Formula  System  Method  Remark  Quadrupole coupling eQVzz/h of ³³S [MHz]  Net spin on the atom (in its Voronoi cell) [electrons]
silicon (Si)  S on a lattice site next to Zn on a lattice site, charge +1, spin 1/2, about Cs symmetry, nucleus: S with 3 Si at 2.34 to 2.35 Å and 1 Zn at 2.59 Å, part of the defect, 4.03 Å from the atom with the most spin  DD-PBE0 on HSE06 geometries  probably depends on the cell's size  16.9  0.006